DFT results

- Bi5SbTe8Se, atomically thin sheet: PET-OMat-S (machine-learned potential) formation energy -0.22 eV atom⁻¹
- vacancy-ordered double perovskite Rb2PdCl6: DFT (PBEsol) formation energy -1.26 eV atom⁻¹
- YScNb2O8 (space group P2): MACE-MPA-0+D3(BJ) (machine-learned potential) formation energy -3.24 eV atom⁻¹
- PdIn4 (space group Ccce): DFT (PBE) formation energy -0.20 eV atom⁻¹
- Ge6S3Se2Te (space group P3m1): DFT (PBEsol) formation energy -0.24 eV atom⁻¹
- ZrTi4N5 (space group Immm): SevenNet-l3i5 (machine-learned potential) formation energy -1.72 eV atom⁻¹
- HfTiSi4 (space group P2_1/m): PET-MAD-S 1.6 (machine-learned potential) formation energy -0.54 eV atom⁻¹
- GaAl4Sb5 (space group R3m): PBE+D3(BJ) (remark: doubtful: it includes the strain energy of another functional's geometry) formation energy -0.08 eV atom⁻¹
- InGaS2 (space group P6_3mc), atomically thin sheet, 1 monolayer: PBE+D3 (remark: doubtful: it includes the strain energy of another functional's geometry) formation energy -0.58 eV atom⁻¹
- hexagonal antiperovskite Ba3NBi: PET-OMAD-S (machine-learned potential) formation energy -0.85 eV atom⁻¹
- La2O2Bi2SeS3, sheet: DFT (r2SCAN) (remark: doubtful: it includes the strain energy of another functional's geometry) formation energy -1.93 eV atom⁻¹
- LuNbO4 (space group P2/c): DFT (r2SCAN) formation energy -3.47 eV atom⁻¹
- Zn2GeSnN4 (space group Pc): DFT (PBE) formation energy -0.03 eV atom⁻¹
- Sn2S3Se (space group R-3m): SCAN (remark: doubtful: it includes the strain energy of another functional's geometry) formation energy -0.42 eV atom⁻¹
- LiBa3Ru2O9 (space group P63/mmc): DFT (PBE) (remark: not the ground state) formation energy -1.92 eV atom⁻¹
- CsPbBrCl2 (space group Pmn2_1): DFT (PBE) (remark: doubtful: it includes the strain energy of another functional's geometry) formation energy -1.51 eV atom⁻¹